Simulation summary

rev-vdW-DF2 gives SiOC(CH3)(CHC(CH3)(O)) adsorbed on Sc/Si-terminated ScSi(010) (axes c < a < b) an oxygen–silicon bond length in the adsorbate of 1.83 angstrom.